First-principles data

Calculations on H2O adsorbed on a full inhibitor layer of pivalic acid (bound by tBuCOOH → C5H9O2* + ½ H2; 3.4 per nm²) on clean (111) surface of copper (in-plane cell area 1.48 nm²) with r2SCAN+rVV10 yield a shortest distance from the molecule's O to the surface's Cu of 2.04 Å, a shortest distance from the molecule's H to the surface's O of 1.78 Å and a net Bader charge of the adsorbed molecule of 0.07 e.